Simulation summary

Calculations on zirconium vanadium phosphide (Zr3VP4) [P3m1] with DFT-PBEsol yield a single-crystal elastic constant C33 of 270.2 GPa, a single-crystal elastic constant C44 of 137.5 GPa, a Poisson's ratio νH in the Hill approximation of 0.256, a polycrystalline longitudinal sound velocity of 7.009 km/s, a polycrystalline shear wave velocity of 4.014 km/s and a Debye temperature ΘD from the average sound velocity of 517.5 K.
Calculations on calcium lanthanum aluminum oxide (CaLa2AlO) [P4/mmm] with HSE12s yield a single-crystal elastic constant C33 of 102.5 GPa, a single-crystal elastic constant C44 of 51.73 GPa, a Poisson's ratio νH in the Hill approximation of 0.232, a polycrystalline longitudinal sound velocity of 5.051 km/s, a polycrystalline shear wave velocity of 2.986 km/s and a Debye temperature ΘD from the average sound velocity of 338.7 K.